Calculated properties

We ran r2SCAN+rVV10 on the reaction C3H4F3S* → C3H3F3 + S* + H* at a full inhibitor layer of CF3C2H4SH (bound by CF3C2H4SH + OH* → C3H4SF3* + H2O; 3.3 per nm²) on OH-terminated amorphous HfO₂ (6.7 OH nm⁻²) (A = 1.19 nm² per cell) (remark: this method missed its lab check on layers' densities and losses; one patch of a glass that a learned potential made) and found that its activation energy (E_act) is 1.87 eV, its E_rxn, adsorbed final state is 1.34 eV, its ΔE_rxn (separated products) is 2.02 eV and its desorption energy of the gaseous by-product is 0.68 eV. We ran transition-state theory on optB88-vdW//r2SCAN+rVV10 on the reaction HfCp(NMe2)3 → C11H22HfN3* + H* (by C-H scission; HfCp(NMe2)3 = (cyclopentadienyl)tris(dimethylamido)hafnium) at a full inhibitor layer of butanethiol (bound by BuSH → C4H9S* + ½ H2; 6.1 per nm²), less one molecule per cell, on clean W(110) (10 Pa gas pressure, 1.48 nm² cell) (remark: not checked against measurements; from a constrained structure, not a true saddle; the final products' energy is unknown; the reference layer relaxed to a lower form; with estimated vibrations) and found that its log10 of the net turnover frequency in s⁻¹ at 150 °C, neglecting competing reactions is -59.3, its log10 of the net turnover frequency in s⁻¹ at 250 °C, neglecting competing reactions is -49.4 and its log10 of the net turnover frequency in s⁻¹ at 350 °C, neglecting competing reactions is -42.6. We ran transition-state theory on optB88-vdW//r2SCAN+rVV10 on the reaction N-H* + HfCl4 → N-HfCl3* + HCl at a full inhibitor layer of (3-aminopropyl)triethoxysilane (bound by APTES → SiC9H22NO3* + H*; 1.7 per nm²), less one molecule per cell, on a-Si₃N₄ with 4.3 NH₂/nm² and 4.3 NH/nm² (10 Pa gas pressure, 1.16 nm² cell) (remark: not checked against measurements; an unconfirmed saddle; its edge-sharing tetrahedra may be unusually reactive; one patch of a glass that a learned potential made; the separated products may be too high; the slab has a lower form; with estimated vibrations) and found that its log10 of the net turnover frequency in s⁻¹ at 150 °C, neglecting competing reactions is 0.6, its log10 of the net turnover frequency in s⁻¹ at 250 °C, neglecting competing reactions is 3.6 and its log10 of the net turnover frequency in s⁻¹ at 350 °C, neglecting competing reactions is 4.1. When the reaction C2H3O2* → CH3* + CO2 at a full inhibitor layer of acetic acid (bound by AcOH + OH* → C2H3O2* + H2O; 3.8 per nm²) on disordered RuO2 layer on Ru(0001), with 3.8 OH per nm² (a model of ruthenium's native oxide) (1.57 nm² cell) is calculated with transition-state theory on optB88-vdW//r2SCAN+rVV10 (remark: r2SCAN+rVV10 missed its lab check on layers' densities and losses; its electronic state is in doubt; one patch of a glass that a learned potential made), the Arrhenius activation energy for desorption of the gaseous product at 250 °C is 0.57 eV and the log10 of the first-order rate constant for desorption of the gaseous product in s⁻¹ at 250 °C is 9.8. We ran optB88-vdW//r2SCAN+rVV10 on the reaction Si-H* + Mo(NtBu)2(NMe2)2 → Si-NMe2* + MoH(NtBu)2(NMe2) (Mo(NtBu)2(NMe2)2 = bis(tert-butylimido)bis(dimethylamido)molybdenum) on 2×1-reconstructed Si(100) with both atoms of each dimer terminated by one H apiece (A = 2.36 nm² per cell) (remark: not checked against measurements) and found that its E(adsorbed products) − E(separated reactants) is -0.61 eV, its ΔE_r for non-interacting reactants going to non-interacting products is 0.04 eV and its desorption energy of the gaseous by-product is 0.65 eV. We ran r2SCAN+rVV10 on the reaction RuCp2 → Ru(C5H5)* + C5H5* (opening one of the surface's Si-O bonds; RuCp2 = bis(cyclopentadienyl)ruthenium) on α-cristobalite SiO₂(101) surface with 4.9 Cl atoms per nm² (A = 1.63 nm² per cell) (remark: other bonds change too) and found that its r(Ru–O) for the bond formed, product structure is 2.13 angstrom and its r(C–Si) for the bond formed, product structure is 1.87 angstrom. When the reaction Mo(cht)(CO)2* + H2 → Mo(cht)(CO)(H2)* + CO on amorphous Ta₂O₅ with 4.7 OH per nm² on which Mo(cht)(CO)₃ has adsorbed as Mo(cht)(CO)₂* with release of CO (10 Pa gas pressure, 1.27 nm² cell) is calculated with transition-state theory on ωB97M-V//r2SCAN+rVV10 (remark: not checked against measurements; one patch of a glass that a learned potential made; the ligand could probably leave far faster unaided; the slab has a lower form; with estimated vibrations), the log10 of the surface reaction rate constant relative to the adsorbed state, k in s⁻¹, T = 250 °C is 0.3. When the reaction [C6H13BO2]* + Ru(tmm)(CO)3 → [C6H13BO2]Ru(tmm)(CO)2* + CO (Ru(tmm)(CO)3 = tricarbonyl(trimethylenemethane)ruthenium) at a full inhibitor layer of pinacolborane (bound by HBpin → HBpin*; 2.2 per nm²), less one molecule per cell, on bare TiN(100) (1.78 nm² cell, gas at 10 Pa) is calculated with transition-state theory on r2SCAN+rVV10 (remark: not checked against measurements; from a constrained structure, not a true saddle; its electronic state is in doubt; the final products' energy is unknown; with estimated vibrations), the log10 of the net turnover frequency in s⁻¹ at 150 °C, neglecting competing reactions is -19.5, the log10 of the net turnover frequency in s⁻¹ at 250 °C, neglecting competing reactions is -16.2 and the log10 of the net turnover frequency in s⁻¹ at 350 °C, neglecting competing reactions is -13.9. We ran r2SCAN+rVV10 on H2 adsorbed on a full inhibitor layer of acetic acid (bound by AcOH → C2H3O2* + ½ H2; 6.8 per nm²) on clean Co(0001) (A = 1.47 nm² per cell) (remark: includes a rearrangement of the surface) and found that its change in surface dipole moment per simulation cell upon adsorption (positive when its positive end faces outward) is -0.03 e Å, its ΔΦ_ads is 0.03 eV, its vibrational zero-point term in the adsorption energy is 0.16 eV and its entropy change on adsorption (harmonic approximation, 250 °C, 1 bar) is -121 J/(mol K). We ran r2SCAN+rVV10 on the reaction Si3H8 → SiH(SiH3)2* + H* (with one of the surface's OH pulled off it and onto the Si in the product's settled form, so that the unit has no bond to the surface) on OH-terminated amorphous Al₂O₃ (7.2 OH nm⁻²) (A = 1.11 nm² per cell) (remark: not checked against measurements; a product has no bond to the surface, and might desorb; one patch of a glass that a learned potential made; the slab has a lower form) and found that its annealed-surface reaction energy, separated reactants to adsorbed products is -0.22 eV. When the reaction [C2H5O]* + Hf(NMe2)4 → NMe2* + [C2H5O]Hf(NMe2)3 (Hf(NMe2)4 = tetrakis(dimethylamido)hafnium) at a full inhibitor layer of ethanol (bound by EtOH → C2H5O* + H*; 5.1 per nm²) on clean C54-TiSi₂(001) (10 Pa gas pressure, 1.57 nm² cell) is calculated with transition-state theory on rev-vdW-DF2//r2SCAN+rVV10 (remark: not checked against measurements; a surface atom is drawn up, over an unknown barrier; from a constrained structure, not a true saddle; includes a rearrangement of the surface; the slab has a lower form; the top may be a constrained point on the way into the layer; with estimated vibrations), the log10 of the net turnover frequency in s⁻¹ at 150 °C, neglecting competing reactions is -14.4, the log10 of the net turnover frequency in s⁻¹ at 250 °C, neglecting competing reactions is -13.0 and the log10 of the net turnover frequency in s⁻¹ at 350 °C, neglecting competing reactions is -12.1. We ran transition-state theory on r2SCAN+rVV10 on the reaction Ru(EtCp)2 → C14H17Ru* + H* (by C-H scission; Ru(EtCp)2 = bis(ethylcyclopentadienyl)ruthenium) at a full inhibitor layer of butyltrihydroxysilane (bound by Si(nBu)(OH)3 → SiC4H11O3* + ½ H2; 5.4 per nm²), less one molecule per cell, on bare Cu(111) (1.48 nm² cell, gas at 10 Pa) (remark: not checked against measurements; a higher saddle may lie on the way; an unconfirmed saddle; the inhibitors move aside, over an unknown barrier; the reference layer relaxed to a lower form; with estimated vibrations) and found that its Arrhenius parameter E_a for the rate constant from the adsorbed state at 250 °C is 2.67 eV, its log10 of the prefactor of the reaction from the adsorbed state in s⁻¹ at 250 °C is 13.9, its log10 of the surface reaction rate constant relative to the adsorbed state, k in s⁻¹, T = 250 °C is -11.8, its log10 of the rate constant of the reverse reaction in s⁻¹ at 250 °C is 9.7 and its log10 of the reaction probability per surface collision at 250 °C is -25.8. When the reaction MoF6 → MoF6* (in which the surface's Si-Ge bond parts) on Si₀.₅Ge₀.₅(100) carrying OH on the Si and H on the Ge of each dimer, alternately on either side of the row (A = 1.22 nm² per cell) is calculated with HSE06-D3(BJ)//r2SCAN+rVV10 (remark: not checked against measurements; one random arrangement of the alloy; other bonds change too; the path was followed in a higher electronic state), the E(adsorbed products) − E(separated reactants) is -2.77 eV.